Calculated properties

formula & space group & system & method & remark & total magnetic moment per atom [μ_B/atom] \\
\hline
VCr2 & I4/mmm & (001) surface, 17.2 Å film & DFT (PBEsol) & - & 0.31 \\
Cu$_2$AgRu & - & thin (11$\bar{2}$0)-oriented layer, about 8 Å thick, with Mg for the outermost Ag & DFT-LDA & - & 0.02 \\
Cr$_2$Y$_2$CSi$_2$ (100) & C2/m, monoclinic & 4.3 Å film & r2SCAN+rVV10 & - & 1.19 \\
CrFrSe$_2$ & - & thin (11$\bar{2}$0)-oriented layer, about 8 Å thick (on the ordered crystal's own axes), with Na for the outermost Fr & HSE06 hybrid DFT & - & 0.75 \\
VO (001) & P4/nmm, tetragonal & 8.9 Å film & DFT (PBEsol) & - & 0.24 \\
MnTlCs$_2$Cl$_6$ & Fm$\bar{3}$m, cubic & - & r2SCAN+SOC & - & 0.40 \\
Ni$_3$CoFe$_2$ (10$\bar{1}$0) & P$\bar{3}$m1, trigonal & 4.3 Å film & r2SCAN meta-GGA & - & 1.70 \\
MnCa$_2$N$_3$ & P$\bar{1}$, triclinic & - & PBEsol+SOC & - & 0.00 \\
Co$_3$Fe$_2$ & - & thin (0001)-oriented layer, about 10 Å thick ({111} on the underlying cubic axes), with Ni for the outermost Fe & r2SCAN meta-GGA & - & 1.38 \\
NpO$_2$ (311) & Fm$\bar{3}$m, cubic & 8.0 Å film & PBEsol+SOC & - & 0.89 \\
double perovskite ReLa$_2$LiO$_6$ & - & - & r2SCAN meta-GGA & - & 0.20 \\
FeW$_2$B$_2$ & P4/mbm, tetragonal & - & PBEsol+SOC & - & 0.34 \\
PuPt2Si2 & P4/nmm & (100) surface, 4.2 Å film & SOGGA & not the ground state & 1.09 \\
Zr3VN4 & Pm-3m & - & HSE06 hybrid DFT & not the ground state & 0.37 \\
SnFe$_2$U$_2$ (100) & P4/mbm, tetragonal & 7.2 Å film & SOGGA & - & 0.33 \\
MnInI$_3$ & - & thin (110)-oriented layer, about 8 Å thick (on the ordered crystal's own axes), with Br for the outermost I & DFT (PBEsol) & - & 1.00 \\